Computed values

β-gallium(III) oxide, titanium-hydrogen pair (Ti(Ga)–H(i)), net charge +1, gallium site of coordination number 6, defect symmetry C1; RPBE at r2SCAN's lattice; hydrogen–oxygen bond distance in the defect center 0.998 angstrom; H···O distance from the defect H atom to the nearest acceptor it points toward 1.754 angstrom
α-SnO (space group P4/nmm), Na on Sn's site next to interstitial H, charge 0, C1 symmetry; r2SCAN meta-GGA; hydrogen–oxygen bond distance in the defect center 0.982 angstrom; average distance between the defect Na atom and 3 neighboring O atoms 2.264 angstrom; net μ_spin 0 μ_B
rutile germania (space group P42/mnm), vacancy-hydrogen pair (V(Ge)–H(i)), defect charge -3, Cs point symmetry; HSE06 at r2SCAN's lattice; hydrogen–oxygen bond distance in the defect center 0.983 angstrom; H···O distance from the defect H atom to the nearest acceptor it points toward 2.115 angstrom
zircon (ZrSiO4), aluminum-hydrogen pair (Al(Si)–H(i)), defect charge 0, C1 point symmetry; HSE06 at r2SCAN's lattice; hydrogen–oxygen bond distance in the defect center 0.981 angstrom; H···O distance from the defect H atom to the nearest acceptor it points toward 1.967 angstrom